DFT results

| crystal | space group | theory | result |
|---|---|---|---|
| SrNi(SeO₄)₂ | R3̄ | r2SCAN+U shifted to the HSE06 gap | refractive index at 589 nm (E ⊥ c) 1.86; refractive index along the c axis at 589 nm 1.80 |
| Pd₆SnBi₂ | I4mm | DFT (r2SCAN) | incompressibility 103 GPa |
| ordered Hf₀.₅Ti₀.₅P | P3̄m1 | DFT (r2SCAN) | color coordinate L* 75; CIE a* 4; CIE b* 5; C* 6 |
| CaBeB₁₄ | Imma | DFT (r2SCAN) | electron effective mass for density of states calculations 0.60 m0; N_C (300 K) 1.2e+19 cm⁻³; energy of the next conduction band above the lowest one 1.32 eV; effective mass of holes 0.57 m0; valence band DOS mass 0.93 m0; valence-band effective DOS at room temperature 2.2e+19 cm⁻³ |
| YMgPd₅Si₂ | P4/mmm | DFT (r2SCAN) | Si–Si nearest-neighbor distance 2.29 Å; shortest Pd–Si distance 2.37 Å; shortest Y–Pd distance 2.90 Å; shortest Mg–Pd distance 3.10 Å |
| La₃Ni₄ | Immm | DFT (r2SCAN) | Ni–Ni nearest-neighbor distance 2.36 Å; shortest La–Ni distance 2.86 Å |
| Sr2Rh5Zn5 | Pmmm | DFT (r2SCAN) | shortest Rh–Zn distance 2.52 Å; Zn–Zn nearest-neighbor distance 2.59 Å; shortest Sr–Zn distance 3.01 Å |
| YSiS₃ | P2₁/c | DFT (r2SCAN) | incompressibility 54 GPa |